Simulation summary

| crystal | space group | system | method | remark | result |
|---|---|---|---|---|---|
| hexagonal close-packed elemental lithium | - | +2.4% biaxial strain in the (11-20) plane | MEAM (force field) | - | strain energy 1.738 meV atom⁻¹; mean biaxial stress (tension positive) 0.551 GPa |
| MoWN2 | Pmm2, #25 | +1.5% biaxial strain in the (010) plane | r²SCAN | doubtful: it includes the strain energy of another functional's geometry | strain energy 15.50 meV atom⁻¹ |
| Ga2InBiO6 | R3, #146 | +2.4% shear strain between [1-100] and [0001] | CHGNet 0.3.0 (machine-learned potential) | - | strain energy 0.940 meV atom⁻¹; shear stress τ 0.972 GPa |
| Sr2CsAsCl2 | P-6m2, #187 | +2.25% shear strain between [0001] and [1-100] | PW91 | - | strain energy 0.460 meV atom⁻¹; shear stress τ 0.186 GPa |
| Cu2CaSrSb2 | P-3m1, #164 | -2% uniaxial strain along [0001] | PBE | - | strain energy 1.735 meV atom⁻¹; applied uniaxial stress (σ > 0 for tension) -1.069 GPa |
| Ge3Si3N8 | Pm | -0.8% biaxial strain in the (010) plane | PET-MAD-S 1.6 (machine-learned potential) | - | strain energy 2.220 meV atom⁻¹; mean biaxial stress (tension positive) -3.935 GPa |
| Sn3Ge3As8 | R3, #146 | -3% uniaxial strain along [0001], other dimensions held | PBE | - | strain energy 5.851 meV atom⁻¹; applied uniaxial stress (σ > 0 for tension) -2.393 GPa |
| NbTaO5 | Pmn21, #31 | +3% biaxial strain in the (001) plane, other dimensions held | PET-OMat-S (machine-learned potential) | - | strain energy 24.22 meV atom⁻¹; mean biaxial stress (tension positive) 8.079 GPa |
| CdNiTiTe4 | - | sheet, +1% biaxial strain in its plane | PET-OMat-S (machine-learned potential) | - | strain energy 0.982 meV atom⁻¹; average in-plane stress (tensile positive) 0.860 N/m |
| Zn3MgO4 | Cm, #8 | +1.2% biaxial strain in the (100) plane | r²SCAN | - | strain energy 2.220 meV atom⁻¹; mean biaxial stress (tension positive) 2.476 GPa |
| Al2TeSe | P-6m2 | +4.5% shear strain between [11-20] and [0001] | LDA | doubtful: it includes the strain energy of another functional's geometry | strain energy 1.096 meV atom⁻¹ |
| LiNa4F5 | I4/mmm, #139 | -2% biaxial strain in the (001) plane | PET-MAD-S 1.6 (machine-learned potential) | - | strain energy 4.144 meV atom⁻¹; mean biaxial stress (tension positive) -3.049 GPa |